Computed values

At the PBEsol level, orthorhombic Bi$_3$Ba$_4$KO [Fmmm] shows a lattice constant a of 12.62 Å, a lattice constant b of 12.63 Å and a lattice constant c of 16.59 Å.
At the HSE06 level, tetragonal MnRbP [P4/nmm] shows a calculated band gap of 0.00 eV.
According to HSE06, a (110)-oriented surface of orthorhombic NiIrGe$_2$ [Pmc2$_1$] (9.1 Å film) has a density of states within about 0.2 eV of the Fermi level of 0.318 states/eV per atom.
At the mBEEF level, a P$_\text{Te}$ center (next to 3 Cd and 1 Hg) in monoclinic Hg$_3$CdMgTe$_5$ [Cm] (1 in 15) (remark: doubtful: it includes the strain energy of another functional's geometry) shows a substitution energy of 1.51 eV.
According to SG4, trigonal V$_3$Nb$_5$C$_3$N$_5$ [P3m1] has a density of states within about 0.4 eV of the Fermi level of 0.526 states/eV per atom.
According to PBEsol, Bi substituting for Mg in Mg2AgInS4 [I-42m] (1 in 10) (remark: doubtful) has a net spin moment of the cell of 0.249 μB and a largest spin moment on one atom of 0.054 μB.
According to sX-LDA, tetragonal Ir$_2$LaB$_2$C [I4/mmm] has a calculated band gap of 0.00 eV.
According to PBEsol+DMFT, a Zn$_\text{Ni}$ center in B2 MnNi [Pm$\bar{3}$m] (1 in 16) has a largest lasting moment of a d shell in the paramagnet of 3.531 μB and a largest instantaneous moment of a d shell of 3.683 μB.
According to r²SCAN, Co substituting for Ni in MnRh4NiGa2 [P4/mmm] (1 in 4) has a lattice constant a of 4.230 Å, a lattice constant c of 5.974 Å, a mean distance from the doped site to its 8 nearest neighbours of 2.573 Å and a change in volume per atom of 0.167 %.
According to r²SCAN, Sn substituting for Sb in YScSb2 [R-3m] (1 in 14) has a substitution energy of 1.46 eV.
According to HSE06, a Sr$_\text{La}$ center in orthorhombic TiLaO$_3$ (1 in 8) has a density of states within about 0.4 eV of the Fermi level of 0.308 states/eV per atom.
According to TPSS, the (110) surface of KAuC2 [P4/mmm] (9.0 Å film) (remark: doubtful: it includes the strain energy of another functional's geometry) has a surface energy of 0.11 J/m².